HgZn2Te3 in Cc by HSE06 + SOC => intrinsic carrier density at 600 K 1.4e+14 per cm³, intrinsic carrier density at 900 K 1.1e+16 per cm³
monoclinic Ag₂HgSnSeS₃ in Cm by r2SCAN+rVV10 (remark: without LO-TO splitting) => highest phonon wavenumber at q = 0 (without LO–TO splitting) 338 cm⁻¹